First-principles data

We ran r2SCAN+rVV10 on amorphous Hf0.67Zr0.33O1.607N0.262 (remark: a learned potential made the glass; this method failed its lab check; its conductivities tend to be low) and found that its Allen-Feldman thermal conductivity at room temperature is 0.867 W m⁻¹ K⁻¹ and its thermal diffusivity D at room temperature is 0.344 mm²/s.